crystal, symmetry, theory, bulk modulus [GPa]
As2Br3SbSr6, C2/m, PET-OMat-S+D3(BJ) (machine-learned potential), 28
O8Sr6Zr, Fm-3m, PET-OMat-S+D3(BJ) (machine-learned potential), 87
Ga4InMgS8, F-43m, GGA-PBEsol, 75
CdSSe4Zn4, I-4m2, Stillinger-Weber (force field), 67
CaMgS2, P4/mmm, GGA-PBEsol, 68
O4Ra3Sr, Cmmm, PET-MAD-S 1.6 (machine-learned potential), 72
CuRuY, Imma, GGA-PBEsol, 143
Ba2Pd3P, Pmm2, PET-OMat-S (machine-learned potential), 53
Ge4Lu2MnNi3, C222, SevenNet-0 (machine-learned potential), 117
Al2In3N2P3, R3m, GGA-PBEsol, 92
AuTiZr, I4mm, PET-OMat-S (machine-learned potential), 122
Ba2Ca2AgAu3Bi4, Cm, PET-OMat-S (machine-learned potential), 39
AgAuPt8, P2/m, EAM (force field), 224
caesium hexafluoroosmate(V), R-3m, GGA-PBEsol, 13
AlGa3Ir4, P4/mmm, GGA-PBEsol, 244
Ba3Hf2SnO9, P-3m1, PET-OMAD-S (machine-learned potential), 158
BaO3Sn2, C2/c, GGA-PBEsol, 44
Cd3STe3Zn, R3m, Stillinger-Weber (force field), 49
Ga2In2S2SeTe, Cm, PET-OMat-S+D3(BJ) (machine-learned potential), 29
Cu4Rh, I4/m, HSE06 hybrid DFT, 152
CuGe2SiSr, I4mm, SevenNet-0 (machine-learned potential), 66
Mg2Sc2Ag3, R-3m, GGA-PBEsol, 66
AuBaMg2, R3m, MACE-MPA-0 (machine-learned potential), 28
S2Se4Ti3, P3m1, rVV10, 39